[r2SCAN+rVV10] La2Te2S [Cmc21]: lowest optical phonon frequency at Γ = 58 1/cm, highest Γ-point phonon frequency including LO–TO splitting = 291 1/cm
[r²SCAN] Na2O3Si [Cmc2_1, orthorhombic]: ion-clamped dielectric constant = 2.33, minimum optical vibrational frequency = 141 1/cm, highest Γ-point phonon frequency including LO–TO splitting = 1108 1/cm, reciprocal effective permittivity for polarons (1/ε∞ − 1/ε0) = 0.235